DFT results

According to GLLB-SC, monoclinic CdHgZn4S4Se2 [No. 8] (remark: doubtful) has a directionally averaged hole effective mass (harmonic mean) of 0.362 mₑ.
At the PET-OMAD-S (machine-learned potential) level, tetragonal intermetallic YPt2Zn [No. 139] shows a Hill-averaged shear modulus GH of 37.29 GPa, a Young's modulus E in the Hill approximation of 102.9 GPa, a C11 of 160.9 GPa, a C12 of 133.5 GPa, a C13 of 124.8 GPa and a C33 of 197.7 GPa.